Formula	Symmetry	System	Functional	Calculated band gap [eV]
trigonal ordered Hg<sub>0.125</sub>Zn<sub>0.875</sub>Se	#156	keeping the HgZn<sub>7</sub>S<sub>8</sub> lattice	DFT (r2SCAN)	1.26
CaCu4P2	R-3m	-0.5% biaxial strain in the (0001) plane	DFT (LDA)	0.00
monoclinic AsGa<sub>3</sub>Hg<sub>3</sub>Sb<sub>2</sub>Te<sub>3</sub>	#8	-	rev-vdW-DF2	0.00
Ti3AuN	Pm-3m	-	hybrid DFT (HSE06)	0.00
trigonal Hf<sub>2</sub>S<sub>2</sub>Se<sub>4</sub>Sn	#156	ε<sub>biax</sub> = +1.5% in the (0001) plane	rVV10	0.44
hexagonal Cu<sub>4</sub>PtSr	#187	-	DFT (PBEsol)	0.00
trigonal C<sub>3</sub>TiVW	#156	-	OFR2	0.00
In2GaAl2N5	R3m	-1% uniaxial strain along [1-100]	DFT (PBEsol)	0.76